1. Cd4MnTe5 (I-4): DFT (r2SCAN) D_calc 5.50 g cm⁻³, decomposition energy ΔEd (compound minus competing phases) 2 meV atom⁻¹, crystal binding energy relative to isolated atoms 2.46 eV atom⁻¹